Computed values

- a stack of amorphous HfO2 between Pt(111) electrodes, interface 1: LAK (remark: one small model of the interface; run without spin; the same calculation in HSE06 failed its lab check) Φ_Bn = E_C(oxide) − E_F(metal) 2.77 eV
- dehydrated amorphous SiO2 surface exposing strained silicon atoms and bearing 1.4 free OH groups per square nanometer, C atom (bonded to 3 H and C) of intact adsorbed EtOH, θ = 0.69 nm⁻²: HSE06 ΔSCF on r2SCAN+rVV10 geometries (remark: its lab check passed, but had no case like this; one small patch, and a learned potential made the glass; the surface is metastable, as it has a lower form) C 1s XPS binding energy referred to the vacuum level of the surface before adsorption and calibrated to a single measured peak 291.45 eV